{"formula": "AlI₃ on α-cristobalite SiO₂(101) with 4.9 single silanols per nm²", "case": "coverage 0.61 per nm², intact", "xc": "r²SCAN+rVV10", "substrate deformation energy E_def,sub [eV]": 0.60, "energy cost of distorting the adsorbate from its free geometry to its adsorbed geometry [eV]": 0.34, "ΔE_int of the deformed adsorbate and slab [eV]": -2.64, "non-local van der Waals contribution to the adsorption energy [eV]": -0.35, "ΔZPVE upon adsorption [eV]": 0.02, "highest adsorbate harmonic frequency [cm-1]": 397}